## NiSe₂ in P3̄m1, freestanding sheet, 1-layer slab
r2SCAN+D3(BJ) results
cleavage energy Ecl: 0.57 J/m2

## Li₂ThBr₆ in P3̄1m, freestanding sheet, 2 monolayers
r2SCAN+D3(BJ) results
cleavage energy Ecl: 0.19 J/m2